DFT results

Q: What does r²SCAN give for orthorhombic VRh (No. 65) (-3% (001) biaxial strain, out-of-plane dimension fixed)?
A: The computed bandgap is 0.00 eV.

Q: What does HSE06 give for orthorhombic Cu2CdGeS2Te2 (No. 42) (ε_[001] = -0.75%, uniaxial)?
A: The computed bandgap is 0.87 eV.

Task: estimate the B1WC result for tetragonal Cs3Na2Cl3IBr (No. 119).
Answer: computed bandgap 4.48 eV

Q: What does rev-vdW-DF2 give for rhombohedral Se (R-3) (at 3 GPa) (remark: doubtful: two programs disagree under rev-vdW-DF2)?
A: The computed bandgap is 0.55 eV.
Experimentally, Se (rhombohedral (Se6 rings), R-3) at ambient pressure has a band gap of 1.9 eV.

Task: estimate the HSEsol result for trigonal YFe2S6 (No. 162).
Answer: computed bandgap 0.00 eV

Q: What does rev-vdW-DF2 give for monoclinic Au2AgCu2Zn2 (No. 12)?
A: The computed bandgap is 0.00 eV.

Q: What does PBEsol give for monoclinic Pt2AgS4 (No. 10)?
A: The computed bandgap is 0.20 eV.

Task: estimate the PBEsol+SOC result for Co (R-3m).
Answer: computed bandgap 0.00 eV
Measurements on Co (P63/mmc) find a band gap of 0 eV (a metal, no gap).

Q: What does HSE06 give for tetragonal HgS (No. 136)?
A: The computed bandgap is 0.53 eV.
Experiment gives HgS (P3121) a band gap of 2.1 eV (red form).

Q: What does evGW@r2SCAN give for rhombohedral B2PAs (No. 160) (+2.4% (10-10) biaxial strain, out-of-plane dimension fixed)?
A: The computed bandgap is 1.65 eV.

Q: What does PBE0 give for trigonal Ca2AsI (No. 156)?
A: The computed bandgap is 3.51 eV.

Q: What does r²SCAN give for FeAu (R-3m)?
A: The computed bandgap is 0.00 eV.

Task: estimate the SCAN result for tetragonal CsRb3Pd2H8 (No. 81) (at 2 gigapascals).
Answer: computed bandgap 3.33 eV

Q: What does BEEF-vdW give for tetragonal TiNi4In3 (No. 139)?
A: The computed bandgap is 0.00 eV.

Q: What does HSE06 give for MgHg4S5 (P3m1)?
A: The computed bandgap is 0.75 eV.

Q: What does PBEsol give for monoclinic Sr3MoO6 (No. 12) (ε_[010] = -0.75%, uniaxial)?
A: The computed bandgap is 2.18 eV.

Task: estimate the HSE06 result for KRb5Ag2Br4 (C2/m).
Answer: computed bandgap 2.31 eV

Task: estimate the HISS+SOC result for tetragonal Ru2CoNiAl4 (No. 99) (constrained to the Ru2PtNiAl4 lattice).
Answer: computed bandgap 0.00 eV

Task: estimate the AM05 result for trigonal LaTiNi2Ge2 (No. 164) (+3% (0001) biaxial strain, out-of-plane dimension fixed).
Answer: computed bandgap 0.00 eV

Task: estimate the LDA result for orthorhombic Nb2SbO7F (No. 65) (+1.5% isotropic strain within the (001) plane).
Answer: computed bandgap 1.00 eV

Task: estimate the r²SCAN result for tetragonal Ga3BP4 (No. 121) (at 3 gigapascals).
Answer: computed bandgap 1.41 eV

Task: estimate the HSE03 result for orthorhombic Sn2Pb2SeTe3 (No. 65).
Answer: computed bandgap 0.00 eV

Q: What does HSE06 give for CaZnSi (P63/mmc) (-1.5% biaxial strain in the (0001) plane)?
A: The computed bandgap is 0.00 eV.

Q: What does HSE06 give for BaCaSnO4 (Cmc21) (on the lattice of BaSrSnO4)?
A: The computed bandgap is 4.05 eV.